ZrS₃(001)/La₂Zr₂O₇(110) interface
functional: r2SCAN+rVV10
work of separation per unit area: 0.301 J m⁻²
minimum interfacial distance: 3.07 Å
interface dipole Δ: -0.0939 eV

Ru(0001)/MgPd(110) interface, lattice match 4
functional: r2SCAN+rVV10
work of separation per unit area: 3.24 J m⁻²
minimum interfacial distance: 2.61 Å
work function of the film minus that of the substrate: 1.07 eV